{"formula": "Nd/Al co-doped BaTiO3 perovskite (3 Nd replacing Ba and 3 Al replacing Ti per 8 f.u.)", "case": "one special quasirandom structure, stress-free, space group P1, pseudo-cubic axes ordered a ≤ b ≤ c", "xc": "DFT-PBEsol", "remark": "not checked against measurements; the cell is polar, so this may be a frozen ferroelectric's response; includes local shifts around the defects", "P_ionic from formal oxidation states [μC cm⁻²]": 8.8}
{"formula": "RP Ca5Ti4O13", "case": "orthorhombic Cmc2_1, stress-free, axes of the undistorted Ruddlesden-Popper cell, a ≤ b", "xc": "r2SCAN+rVV10", "remark": "not checked against measurements; the cell is polar, so this may be a frozen ferroelectric's response", "P_ionic from formal oxidation states [μC cm⁻²]": 6.2}